Computed values

- interstitial H atom in the vicinity of the a-HfO2/a-SiO2 interface, on the a-HfO2 side, 4.0 Å from interface 2, bonds: 1 O at charge +1, 3 Hf at charge -1: r2SCAN meta-GGA (remark: one site in one model; its depth differs with its charge; the same calculation in HSE06 missed its lab check) +1/-1 trap level above the valence band edge of amorphous HfO2 3.19 eV
- interstitial H atom in the vicinity of the a-HfO2/a-Al2O3 interface, on the a-Al2O3 side, 1.4 Å from interface 2, bonds: 1 O at charge +1, 2 Hf at charge -1: TASK (remark: one site in one model; not converged with the cell's size; its depth differs with its charge; the same calculation in HSE06 missed its lab check) +1/-1 trap level above the valence band edge of amorphous HfO2 2.84 eV